{"compound": "AlGaTeSe", "system": "sheet", "method": "vdW-DF2", "remark": "doubtful", "ionization energy [eV]": 5.09}
{"compound": "Ba6SiGeO10", "space_group": "I-42m", "method": "PBEsol", "average electronic part of the relative permittivity": 3.969, "polarization-averaged long-wavelength refractive index": 1.992, "ne − no": -0.009}